Computed values

- CoNb (space group Pm-3m), on the lattice of CoV: r2SCAN avg. NN distance rNN 2.502 angstrom, avg. NN distance at the Nb site (8 neighbors) 2.502 angstrom
- tetragonal PdLi₈ (space group I4/mmm): BEEF-vdW ΔEf -0.14 eV/atom
- monoclinic C₈H₁₈N₂O₄ (space group C2/m): r²SCAN+D3(BJ) ΔEf -0.46 eV/atom
- rhombohedral Cs₃MoO₃F₃ (space group R3): PET-MAD-S 1.6+D3(BJ) (machine-learned potential) atomic volume 21.2 A^3/atom